[r²SCAN] orthorhombic Gd7HfV7SiO32(120) surface (space group #42): surface formation energy = 0.89 J/m2
[r²SCAN] VW4Ge3 (space group I4/mcm): B_0 = 247 GPa
[r2SCAN+U] triclinic FeO(OH) (space group #2): shear modulus = 33 GPa, Young's modulus of elasticity = 89 GPa
[r2SCAN+U, at the ground state's structure] trigonal LaMgAlSiN4 (space group #144): estimated energy separation from the Ce³⁺ 5d state to the conduction band minimum = 0.26 eV
[PBEsol, at the ground state's structure] monoclinic Rb3GdSc2O6 (space group #12): estimated energy separation from the Ce³⁺ 5d state to the conduction band minimum = 0.23 eV
[r2SCAN+rVV10] Mg4ZnS5 (space group I4/m), (310) surface: IP = 5.66 eV
[r²SCAN] triclinic Sr7CuPd8F48 (space group #1): heat of formation = -2.44 eV per atom
[r2SCAN+rVV10] rhombohedral Ti2PTe2 (space group #166): volume = 22.1 Å³/atom
[HSE] ZrBe2C2 (space group P-3m1): computed E_gap = 0.00 eV
[r2SCAN+rVV10] Cs2LuMg2ScSe6 (space group P21/c): magnetic moment per atom = 0.00 μB per atom
[HSE] monoclinic ScGaS3 (space group #15): computed E_gap = 2.14 eV
[HSE] AgNb3F18 (space group R-3): computed band gap including spin-orbit coupling = 2.91 eV